1. L12 GaNi<sub>3</sub>, (111)-oriented surface, slab: large: DFT (r2SCAN) r²SCAN adsorption energy of H -0.83 eV, ΔE<sub>ads</sub>(CO) at the r²SCAN level -2.152 eV, r²SCAN adsorption energy difference ΔE_H − ΔE_CO 1.32 eV
2. CsCl-type RhSc, (110)-oriented surface: DFT (r2SCAN) r²SCAN adsorption energy of H -0.95 eV, r²SCAN adsorption energy of S -2.618 eV, r²SCAN adsorption energy difference ΔE_H* − ΔE_S* 1.67 eV
3. AlFe<sub>3</sub> (Fm-3m), (110)-oriented surface: DFT (r2SCAN) r²SCAN adsorption energy of H -0.77 eV, ΔE<sub>ads</sub>(CH<sub>3</sub>) at the r²SCAN level 0.20 eV, r²SCAN adsorption energy difference ΔE_H − ΔE_CH<sub>3</sub> -0.98 eV
4. Ni<sub>3</sub>Sb (Pm-3m), (111)-oriented surface, slab: large: DFT (r2SCAN) r²SCAN adsorption energy of H -0.76 eV, ΔE<sub>ads</sub>(CO) at the r²SCAN level -1.879 eV, r²SCAN adsorption energy difference ΔE_H − ΔE_CO 1.12 eV
5. Hf3Zn11 (Cmmm), (010) surface, slab: large: DFT (r2SCAN) r²SCAN adsorption energy of H 0.00 eV, r²SCAN adsorption energy of N -1.02 eV, r²SCAN adsorption energy difference ΔE_H* − ΔE_N* 1.02 eV
6. FeGeMn<sub>4</sub> (P-6m2), (0001)-oriented surface, slab: large: DFT (r2SCAN) r²SCAN adsorption energy of H -0.26 eV, r²SCAN adsorption energy of Cl -1.78 eV, r²SCAN adsorption energy difference ΔE_H* − ΔE_Cl* 1.51 eV
7. Ir<sub>3</sub>Si (I4/mcm), (101)-oriented surface: DFT (r2SCAN) r²SCAN adsorption energy of H -0.635 eV
8. FeMnP<sub>2</sub> (Pmc2<sub>1</sub>), (011)-oriented surface, slab: large: DFT (r2SCAN) r²SCAN adsorption energy of H -0.25 eV, r²SCAN adsorption energy of O -0.21 eV, r²SCAN adsorption energy difference ΔE_H* − ΔE_O* -0.04 eV
9. AlB2-type HfB2 (P6/mmm), (10-11) surface: DFT (r2SCAN) r²SCAN adsorption energy of H -1.00 eV
10. spinel Co<sub>2</sub>CuS<sub>4</sub>, (100)-oriented surface: DFT (r2SCAN) r²SCAN adsorption energy of H -0.36 eV
11. Ir2ZrIn (I4/mmm), (112) surface: DFT (r2SCAN) r²SCAN adsorption energy of H -0.775 eV
12. Ag<sub>2</sub>GeTe<sub>3</sub> (Imm2), (010)-oriented surface: DFT (r2SCAN) r²SCAN adsorption energy of H 0.47 eV, ΔE<sub>ads</sub>(CH<sub>3</sub>) at the r²SCAN level 0.95 eV, r²SCAN adsorption energy difference ΔE_H − ΔE_CH<sub>3</sub> -0.47 eV
13. Sc<sub>2</sub>Si<sub>4</sub>Ti<sub>3</sub> (Pnma), (101)-oriented surface, slab: large: DFT (r2SCAN) r²SCAN adsorption energy of H -1.22 eV
14. CuPd5Se8 (F-43m), (111) surface: DFT (r2SCAN) r²SCAN adsorption energy of H -0.23 eV, ΔE<sub>ads</sub>(OOH) at the r²SCAN level 3.805 eV, r²SCAN adsorption energy difference ΔE_H − ΔE_OOH -4.04 eV
15. CuPtO2 (Pmna), (111) surface: DFT (r2SCAN) r²SCAN adsorption energy of H -0.94 eV, ΔE<sub>ads</sub>(CH<sub>3</sub>) at the r²SCAN level -0.26 eV, r²SCAN adsorption energy difference ΔE_H − ΔE_CH<sub>3</sub> -0.68 eV
16. tetragonal BFe<sub>3</sub> (I-4), (110)-oriented surface: DFT (r2SCAN) r²SCAN adsorption energy of H -0.49 eV, r²SCAN adsorption energy of S -1.84 eV, r²SCAN adsorption energy difference ΔE_H* − ΔE_S* 1.35 eV
17. MnP-type PtGe (Pnma), (111) surface, slab: large: DFT (r2SCAN) r²SCAN adsorption energy of H -0.53 eV, r²SCAN adsorption energy of O 0.05 eV, r²SCAN adsorption energy difference ΔE_H* − ΔE_O* -0.58 eV
18. AlNiZr (P-62m), (11-21)-oriented surface: DFT (r2SCAN) r²SCAN adsorption energy of H -1.151 eV, ΔE<sub>ads</sub>(CO) at the r²SCAN level -2.18 eV, r²SCAN adsorption energy difference ΔE_H − ΔE_CO 1.03 eV
19. Ru2Si (Pnma), (210) surface: DFT (r2SCAN) r²SCAN adsorption energy of H -0.72 eV
20. Tl3Mo15Se19 (P21/m), (001) surface: DFT (r2SCAN) r²SCAN adsorption energy of H -0.18 eV
21. Ho<sub>2</sub>InPd<sub>2</sub> (P4/mbm), (201)-oriented surface: DFT (r2SCAN) r²SCAN adsorption energy of H -0.61 eV, ΔE<sub>ads</sub>(OOH) at the r²SCAN level 1.674 eV, r²SCAN adsorption energy difference ΔE_H − ΔE_OOH -2.29 eV
22. Th3P4-type La<sub>3</sub>Te<sub>4</sub>, (211)-oriented surface: DFT (r2SCAN) r²SCAN adsorption energy of H -0.60 eV
23. CeNiAl (P-62m), (11-21) surface: DFT (r2SCAN) r²SCAN adsorption energy of H -0.72 eV, ΔE<sub>ads</sub>(CH<sub>3</sub>) at the r²SCAN level -0.08 eV, r²SCAN adsorption energy difference ΔE_H − ΔE_CH<sub>3</sub> -0.64 eV
24. CaMnC (P4/nmm), (001) surface: DFT (r2SCAN) r²SCAN adsorption energy of H -0.68 eV, r²SCAN adsorption energy of N -1.89 eV, r²SCAN adsorption energy difference ΔE_H* − ΔE_N* 1.21 eV
25. FeGaMn (Pnma), (210)-oriented surface: DFT (r2SCAN) r²SCAN adsorption energy of H -0.71 eV, r²SCAN adsorption energy of S -2.23 eV, r²SCAN adsorption energy difference ΔE_H* − ΔE_S* 1.52 eV
26. Mn5SiB2 (I4/mcm), (001) surface: DFT (r2SCAN) r²SCAN adsorption energy of H -0.54 eV, r²SCAN adsorption energy of S -2.52 eV, r²SCAN adsorption energy difference ΔE_H* − ΔE_S* 1.98 eV
27. Si<sub>2</sub>Zr<sub>3</sub> (P4/mbm): DFT (r2SCAN) r²SCAN adsorption energy of H -1.29 eV
28. BiCo<sub>2</sub>O<sub>6</sub> (P-31m), (11-22)-oriented surface, slab: large: DFT (r2SCAN) r²SCAN adsorption energy of H -2.19 eV
29. PdTiZr (P4/nmm), slab: large: DFT (r2SCAN) (remark: −1.22 eV and −1.05 eV on other faces) r²SCAN adsorption energy of H -0.95 eV
30. Al<sub>3</sub>Fe<sub>4</sub>Si (C2/m), (010)-oriented surface, slab: large: DFT (r2SCAN) r²SCAN adsorption energy of H -0.52 eV, r²SCAN adsorption energy of S -2.05 eV, r²SCAN adsorption energy difference ΔE_H* − ΔE_S* 1.53 eV
31. AlCTa<sub>2</sub> MAX phase (P6<sub>3</sub>/mmc), (0001)-oriented surface: DFT (r2SCAN) r²SCAN adsorption energy of H -1.308 eV
32. AsGeMo (C2/m), (20-1)-oriented surface: DFT (r2SCAN) r²SCAN adsorption energy of H -0.37 eV, r²SCAN adsorption energy of N 0.13 eV, r²SCAN adsorption energy difference ΔE_H* − ΔE_N* -0.501 eV